Bi3NdTi in #57, temperature: 1110, phases: both / r2SCAN+rVV10 / crystal volume V at T = 1110 K from ab initio MD: 29.23 Å3/atom